Computed values

crystal, symmetry, case, method, remark, shortest V nearest-neighbour distance [Å]
tetragonal scheelite BiVO4, I41/a, "+3% biaxial strain in the (110) plane, other dimensions held", DFT-r2SCAN, doubtful: two programs disagree under PBEsol, 1.682